First-principles data

## aluminum nitride, yttrium-lithium pair (Y(Al)–Li(Al)), charge -2, atom: Y with 5 N at 2.08 to 2.74 Å, part of the defect
HSE06 ΔSCF on r2SCAN geometries results
remark: such values missed their lab check, which had only other elements
Y 3d XPS chemical shift vs. Y on the Al site (q = 0): -1.30 eV